We ran MACE-MPA-0 (machine-learned potential) on rhombohedral Pb2SnCd3Au9 (R3, no. 146) and found that its mean atomic volume is 22.8 Å3/atom.

When trigonal Al2InScO6 (P-3m1, no. 164) is calculated with GGA-PBEsol, the elastic stiffness constant C13 is 144.0 GPa, the elastic stiffness constant C33 is 314.9 GPa and the elastic stiffness constant C44 is 124.3 GPa.

When the (001) face of tetragonal SnNa4S4 (P-42_1c, no. 114) (6.9 Å film) is calculated with GGA-PBEsol, the computed minimum direct energy gap is 2.135 eV.

When the (11-20) face of rhombohedral CrAgS2 (R3m, no. 160) (6.9 Å film) is calculated with DFT-LDA (remark: doubtful: it includes the strain energy of another functional's geometry), the surface energy per unit area is 0.92 J/m^2.

We ran GGA-PBEsol on the (100) face of orthorhombic RuMo2TiN2 (Imm2, no. 44) (4.2 Å film) and found that its N(E) within ~0.2 eV of EF is 0.875 states/eV per atom.

When O substituting for N (site 1 of 2) in Sc2GaN3 (Immm) (1 in 15) is calculated with PW91 (remark: doubtful: it includes the strain energy of another functional's geometry), the substitution energy is -2.29 eV.

When Zr substituting for Hf (next to 6 C) in Hf4C3N (R-3m) (under -0.5% of biaxial strain in the (0001) plane ({111} on the underlying cubic axes), 25% Zr) is calculated with GGA-PBE, the N(E) within ~0.4 eV of EF is 0.157 states/eV per atom.

When the P_{Ge} defect (site 1 of 3) in trigonal ordered Sn0.5Ge0.5 (P3m1, no. 156) (1 in 12) is calculated with LDA+SOC (remark: doubtful: it includes the strain energy of another functional's geometry), the substitution energy is 0.32 eV.

When the (111) face of cubic Al3Rh (Pm-3m, no. 221) (13.3 Å film) is calculated with MACE-MPA-0 (machine-learned potential), the surface energy per unit area is 0.85 J/m^2.

We ran revPBE+D3(BJ) on the (010) face of orthorhombic ordered Ga0.5Al0.5P (Pmc2_1, no. 26) (20.0 Å film) and found that its ionization potential (IP) is 5.39 eV.

When an ultrathin sheet of monoclinic VWS4 (C2/m, no. 12) (4 layers) is calculated with PBE+rVV10L, the computed E_gap is 0.00 eV.

We ran EAM (force field) on trigonal PtCoFe (P3m1, no. 156) and found that its mean atomic volume is 12.3 Å3/atom.

When an ultrathin sheet of hexagonal ordered GaSe0.5S0.5 (P6_3mc, no. 186) (1 layer) is calculated with PBE+D3(BJ), the cleavage energy Ecl is 0.30 J/m^2.

We ran GGA-PBE on the Bi_{Tl} defect in cubic TlZr3 (Pm-3n, no. 223) (1 in 8) (remark: doubtful: it includes the strain energy of another functional's geometry) and found that its substitution energy is -0.21 eV.

When alpha-quartz GeO2 is calculated with PBE+D3(BJ), the computed E_gap is 3.26 eV. Experimentally, GeO2 (P3221) has a band gap of 6.6 eV (hexagonal, quartz type).

We ran r2SCAN+rVV10 on the (010) face of marcasite-type FeSe2 (11.6 Å film) (remark: doubtful) and found that its ionization potential (IP) is 5.10 eV.

When an ultrathin sheet of monoclinic InTeI (P2_1/c, no. 14) (1 layer) is calculated with HSE06@PBE, the computed minimum direct energy gap is 2.236 eV.

When the neutral S_{i} defect in monoclinic ordered GaSe0.625S0.375 (Cm, no. 8) (32-atom cell, from the pure elements) is calculated with r2SCAN+D3(BJ) (remark: doubtful: it includes the strain energy of another functional's geometry), the E_f is 0.37 eV.

We ran GGA-PBE on the Zn_{Ga} defect in tetragonal AlGaCoFe (P4mm, no. 99) (1 in 8) and found that its unit-cell parameter a is 2.873 Å, its c lattice constant is 5.756 Å, its avg. dopant–NN distance (8 neighbors) is 2.489 Å and its change in cell volume per atom is 0.151 %.

When cubic Rh (Fm-3m, no. 225) is calculated with r²SCAN, the N(E) within ~0.2 eV of EF is 1.279 states/eV per atom and the Fermi-surface average of vF is 6.238 10⁵ m/s.

When the neutral Mo_{i} defect in trigonal MoTiC (P3m1, no. 156) (27-atom cell, from the pure elements) is calculated with GGA-PBEsol (remark: doubtful: it includes the strain energy of another functional's geometry), the E_f is 5.08 eV.

When the (010) face of orthorhombic Bi3Ba2 (Immm, no. 71) (11.7 Å film) is calculated with GGA-PBEsol, the nearest-neighbor distance averaged over all atoms is 3.291 Å, the slab thickness d between the centres of the outermost atoms is 10.71 Å and the shortest interatomic distance d_min is 3.016 Å.

When the (001) face of cubic Cu (Fm-3m, no. 225) (7.1 Å film) is calculated with GGA-PBEsol, the surface energy per unit area is 1.79 J/m^2. Experimentally, Cu (Fm-3m) has a mean surface energy of 1.6 J/m² (solid just below melting point, approximate).

We ran GGA-PBEsol on the (110) face of cubic CdSe (F-43m, no. 216) (12.9 Å film) and found that its surface energy per unit area is 0.34 J/m^2.